Calculations on Sr4GaNbO8 (P21/c) with r²SCAN yield an average QTAIM charge of Sr of 1.61 e, an average QTAIM charge of Ga of 1.83 e, an average QTAIM charge of Nb of 2.81 e and an average QTAIM charge of O of -1.39 e. Calculations on Nb3Rh4Cu (Pmma) with r²SCAN yield a Drude plasma frequency of 3.26 eV, a √⟨v_F²⟩ of 3.15 ×10⁵ m/s, a ρλ of 15.8 ×10⁻¹⁶ Ω m², a min. plasma freq. of 3.09 eV, a largest intraband plasma frequency of 3.35 eV and a resistivity–mean free path product along the best axis of 14.6 ×10⁻¹⁶ Ω m². Calculations on Er5NiPb3 (P6_3/mcm) with r²SCAN yield a ΔEf of -0.65 eV atom⁻¹. With r2SCAN+U+rVV10, we obtain for PbMn5Cl12 (C2/m) an abs(m_spin) on Mn (SOC) of 4.51 μ_B and a net spin moment with SOC of 5.00 μB per formula unit. Calculations on Ba3Sc2O5Se (P4/mmm) with r²SCAN yield an electron density-of-states effective mass of 0.65 m₀, a conduction-band effective DOS at 300 K of 1.3e+19 per cm³, a splitting between the lowest and second-lowest conduction bands of 1.55 eV, a mh* of 1.2 m₀, a density of states effective mass of holes of 3.8 m₀ and an effective density of states at the valence band edge at 300 K of 1.9e+20 per cm³. With r2SCAN+rVV10, we obtain for C10H16CdN6NiO2 (C2/c) a cell volume per atom of 10.3 Å^3/atom. Calculations on Na2TlPbCl6 (R3) with HSE06 yield a max. abs. magnetic moment per Tl atom (within atomic spheres) of 0.29 μ_B. Calculations on BiMn3O8 (P4332) with r2SCAN+U yield a single-crystal elastic constant C11 of 149 GPa, a single-crystal elastic constant C12 of 71.2 GPa and a single-crystal elastic constant C44 of 79.7 GPa.